First-principles data

Formula & Space group & Theory & Result \\
\hline
WMo4Al & P-1 & EAM (force field) & Voigt–Reuss–Hill shear modulus 96.94 GPa; polycrystalline Young's modulus (Hill) 252.3 GPa; Poisson's ratio ν_H in the Hill approximation 0.301; longitudinal acoustic velocity (polycrystalline average) 5.752 km s⁻¹; polycrystalline transverse sound velocity 3.066 km s⁻¹; θ_D from elastic constants 405.1 K \\
CaIrRu & Imma, #74 & PET-OMat-S (machine-learned potential) & Voigt–Reuss–Hill shear modulus 41.93 GPa; polycrystalline Young's modulus (Hill) 114.9 GPa; Poisson's ratio ν_H in the Hill approximation 0.370; longitudinal acoustic velocity (polycrystalline average) 4.461 km s⁻¹; polycrystalline transverse sound velocity 2.025 km s⁻¹; θ_D from elastic constants 259.1 K \\
BiGaO₄ & Cmmm, #65 & MACE-MPA-0 (machine-learned potential) & Voigt–Reuss–Hill shear modulus 66.39 GPa; polycrystalline Young's modulus (Hill) 173.6 GPa; Poisson's ratio ν_H in the Hill approximation 0.307; longitudinal acoustic velocity (polycrystalline average) 5.595 km s⁻¹; polycrystalline transverse sound velocity 2.950 km s⁻¹; θ_D from elastic constants 423.9 K \\
Be₆S₅Se & P31m, #157 & PET-OMat-S+D3(BJ) (machine-learned potential) & Voigt–Reuss–Hill shear modulus 19.93 GPa; polycrystalline Young's modulus (Hill) 50.96 GPa; frequency of the highest optical mode at Γ in the computed cell 633.7 1/cm; mixing energy relative to BeSe and BeS in the P3̄m1 structure 2.833 meV per atom; Poisson's ratio ν_H in the Hill approximation 0.278 \\